According to rev-vdW-DF2, an ordered monolayer of the carboxylic acid C7HF5O2 (R-COOH → RCOO* + H*, R = pentafluorophenyl, H* on a surface anion) on bare GaN(10-10) (2.43 molecules per nm², 2 per cell) (remark: this kind of calculation missed its lab check; such changes were mostly too negative) has a work function shift relative to the uncoated surface, from the vacuum potential step in the absence of band bending of -0.48 eV.
At the optB88-vdW on rev-vdW-DF2 geometries level, an ordered monolayer of the alcohol C8H18O (R-OH → RO* + H*, R = octyl, H* on a surface anion) on bare tetragonal SrTiO3(001), SrO-ended (3.3 molecules per nm², 1 per cell) (remark: this kind of calculation missed its lab check; such changes were mostly too negative) shows a work function shift relative to the uncoated surface, from the vacuum potential step in the absence of band bending of 1.36 eV.
According to r2SCAN+rVV10 on rev-vdW-DF2 geometries, an ordered monolayer of the carboxylic acid C11H5F17O2 (R-COOH → RCOO* + ½ H2, R = 1H,1H,2H,2H-perfluorodecyl) on bare Ti(0001) (3.37 molecules per nm², 1 per cell) (remark: this kind of calculation missed its lab check; r2SCAN+rVV10's magnetism here may be an artefact; such changes were mostly too negative; a carboxylate has bent over, and binds through its carbon too; without spin, though the layer may be magnetic) has a WF shift vs. uncoated substrate of 0.04 eV.
According to r2SCAN+rVV10 on rev-vdW-DF2 geometries, an ordered monolayer of the alcohol C12H26O (R-OH → RO* + H*, R = dodecyl, H* on a surface anion) on clean MgO(100) (3.25 molecules per nm², 2 per cell) (remark: this kind of calculation missed its lab check; such changes were mostly too negative; protons moved, so the layer isn't quite the equation's product) has a work function shift relative to the uncoated surface, from the vacuum potential step in the absence of band bending of 0.08 eV.
According to rev-vdW-DF2, an ordered monolayer of the phosphonic acid C12H27O3P (R-PO(OH)2 → RPO3H* + H*, R = dodecyl, H* on a surface anion) on clean AlN(101̄0) (4.32 molecules per nm², 2 per cell) (remark: this kind of calculation missed its lab check; such changes were mostly too negative; protons moved, so the layer isn't quite the equation's product; the molecules pull a cation off the surface, and may etch it) has a work function shift relative to the uncoated surface, from the vacuum potential step in the absence of band bending of -0.78 eV.
According to rev-vdW-DF2, an ordered monolayer of the carboxylic acid C12H24O2 (R-COOH → RCOO* + ½ H2, R = undecyl) on bare Ni(111) (3.85 molecules per nm², 1 per cell) (remark: this kind of calculation missed its lab check; such changes were mostly too negative) has a WF shift vs. uncoated substrate of -1.26 eV.
According to r2SCAN+rVV10 on rev-vdW-DF2 geometries, an ordered monolayer of the alcohol C18H38O (R-OH → RO* + ½ H2, R = octadecyl) on clean gold (111) surface (5.49 molecules per nm², 2 per cell) (remark: this kind of calculation missed its lab check; such changes were mostly too negative; without the herringbone reconstruction) has a WF shift vs. uncoated substrate of -0.58 eV.
At the BEEF-vdW on rev-vdW-DF2 geometries level, an ordered monolayer of the thiol C12H26S (R-SH → RS* + ½ H2, R = dodecyl) on clean ruthenium (101̄0) surface (3.49 molecules per nm², 2 per cell) (remark: this kind of calculation missed its lab check; such changes were mostly too negative) shows a WF shift vs. uncoated substrate of -1.26 eV.
At the r2SCAN+rVV10 on rev-vdW-DF2 geometries level, an ordered monolayer of the alcohol C4H10O (R-OH → RO* + H*, R = butyl, H* on a surface anion) on bare wurtzite ZnO(10-10) (2.98 molecules per nm², 1 per cell) (remark: this kind of calculation missed its lab check; such changes were mostly too negative) shows a work function shift relative to the uncoated surface, from the vacuum potential step in the absence of band bending of -0.43 eV.
At the optB88-vdW on rev-vdW-DF2 geometries level, an ordered monolayer of C6H6O (R-OH → RO* + ½ H2, R = phenyl) on clean RuAl(110) (3.99 molecules per nm², 2 per cell) (remark: this kind of calculation missed its lab check; r2SCAN+rVV10's magnetism here may be an artefact; such changes were mostly too negative; noisy by about 0.05 eV) shows a WF shift vs. uncoated substrate of -1.23 eV.
At the r2SCAN+rVV10 on rev-vdW-DF2 geometries level, an ordered monolayer of the amine C4H11N (R-NH2 → RNH2*, R = butyl) on clean rhenium (0001) surface (3.81 molecules per nm², 1 per cell) (remark: this kind of calculation missed its lab check; such changes were mostly too negative) shows a WF shift vs. uncoated substrate of -2.79 eV.
According to rev-vdW-DF2, an ordered monolayer of the phosphonic acid C8H19O3P (R-PO(OH)2 → RPO3* + H2, R = octyl) on clean aluminum (111) surface (4.15 molecules per nm², 2 per cell) (remark: this kind of calculation missed its lab check; such changes were mostly too negative; a thicker slab binds a little more weakly) has a WF shift vs. uncoated substrate of -1.11 eV.
At the r2SCAN+rVV10 on rev-vdW-DF2 geometries level, an ordered monolayer of the phosphonic acid C11H25O3P (R-PO(OH)2 → RPO3H* + ½ H2, R = undecyl) on clean silver (111) surface (4.63 molecules per nm², 1 per cell) (remark: this kind of calculation missed its lab check; such changes were mostly too negative) shows a WF shift vs. uncoated substrate of -0.66 eV.
At the rev-vdW-DF2 level, an ordered monolayer of the amine C6H7N (R-NH2 → RNH2*, R = phenyl) on bare tetragonal W2N(001), of the β-Mo2N type (3.64 molecules per nm², 2 per cell) (remark: this kind of calculation missed its lab check; such changes were mostly too negative; a ring has leant over, and binds through its carbons) shows a WF shift vs. uncoated substrate of -1.98 eV.
At the BEEF-vdW on rev-vdW-DF2 geometries level, an ordered monolayer of the sulfonic acid C18H38O3S (R-SO3H → RSO3* + H*, R = octadecyl, H* on a surface anion) on bare β-Ga2O3(010) (4.37 molecules per nm², 3 per cell) (remark: this kind of calculation missed its lab check; such changes were mostly too negative) shows a work function shift relative to the uncoated surface, from the vacuum potential step in the absence of band bending of -1.13 eV.
At the optB88-vdW on rev-vdW-DF2 geometries level, an ordered monolayer of the alcohol C18H38O (R-OH → RO* + ½ H2, R = octadecyl) on clean TiN(100) (3.74 molecules per nm², 1 per cell) (remark: this kind of calculation missed its lab check; such changes were mostly too negative; noisy by about 0.05 eV) shows a WF shift vs. uncoated substrate of 0.02 eV.
According to optB88-vdW on rev-vdW-DF2 geometries, an ordered monolayer of the silanetriol C11H26O4Si (O-H* + R-Si(OH)3 → O-Si(OH)2R* + H2O, R = 11-hydroxyundecyl) on 4H-SiC(0001), with one OH on each top Si atom (4.88 molecules per nm², 2 per cell) (remark: this kind of calculation missed its lab check; on the hexagonally stacked one of this polytype's two terraces; such changes were mostly too negative; the silanes aren't cross-linked; the uncoated slab has two close forms, which differ in work function) has a work function shift relative to the uncoated surface, from the vacuum potential step in the absence of band bending of 1.69 eV.
At the BEEF-vdW on rev-vdW-DF2 geometries level, an ordered monolayer of the phosphonic acid C12H27O3P (R-PO(OH)2 → RPO3H* + H*, R = dodecyl, H* on a surface anion) on clean rutile SnO₂(110) slab (4.66 molecules per nm², 2 per cell) (remark: this kind of calculation missed its lab check; sensitive to the slab's thickness; such changes were mostly too negative; not every molecule is bonded to the surface) shows a work function shift relative to the uncoated surface, from the vacuum potential step in the absence of band bending of -2.03 eV.
At the optB88-vdW on rev-vdW-DF2 geometries level, an ordered monolayer of the thiol C12H10S (R-SH → RS* + ½ H2, R = biphenyl-4-yl) on bare Ta(110) (3.72 molecules per nm², 2 per cell) (remark: this kind of calculation missed its lab check; such changes were mostly too negative; noisy by about 0.05 eV; a packing with broken molecules is lower, so the layer may not last) shows a WF shift vs. uncoated substrate of -1.66 eV.
According to r2SCAN+rVV10 on rev-vdW-DF2 geometries, an ordered monolayer of the phosphonic acid C12H27O3P (R-PO(OH)2 → RPO3* + H2, R = dodecyl) on clean rhodium (111) surface (4.02 molecules per nm², 1 per cell) (remark: this kind of calculation missed its lab check; such changes were mostly too negative) has a WF shift vs. uncoated substrate of -0.93 eV.
At the rev-vdW-DF2 level, an ordered monolayer of the amine C12H27N (R-NH2 → RNH2*, R = dodecyl) on clean ZrN(100) (3.82 molecules per nm², 2 per cell) (remark: this kind of calculation missed its lab check; such changes were mostly too negative; its size may be too small, as electrons can leak through the layer) shows a WF shift vs. uncoated substrate of -1.13 eV.
At the optB88-vdW on rev-vdW-DF2 geometries level, an ordered monolayer of the thiol C12H23F3S (R-SH → RS* + H*, R = 12,12,12-trifluorododecyl, H* on a surface anion) on clean rutile TiO₂(110) slab (2.61 molecules per nm², 1 per cell) (remark: this kind of calculation missed its lab check; sensitive to the slab's thickness; such changes were mostly too negative) shows a work function shift relative to the uncoated surface, from the vacuum potential step in the absence of band bending of -0.34 eV.
At the BEEF-vdW on rev-vdW-DF2 geometries level, an ordered monolayer of the phosphonic acid C11H26NO3P (R-PO(OH)2 → RPO3H* + ½ H2, R = 11-aminoundecyl) on clean NiAl(110) (4.33 molecules per nm², 1 per cell) (remark: this kind of calculation missed its lab check; such changes were mostly too negative) shows a WF shift vs. uncoated substrate of -2.79 eV.
At the rev-vdW-DF2 level, an ordered monolayer of the amine C6H7N (R-NH2 → RNH2*, R = phenyl) on clean palladium (111) surface (4.36 molecules per nm², 2 per cell) (remark: this kind of calculation missed its lab check; r2SCAN+rVV10's magnetism here may be an artefact; such changes were mostly too negative; not every molecule is bonded to the surface) shows a WF shift vs. uncoated substrate of -1.76 eV.